Simulation summary

With DFT (LDA), we obtain for Ni4BiSn2Sb (I4/mmm) (remark: doubtful: it includes the strain energy of another functional's geometry) an E_form of 0.23 eV/atom.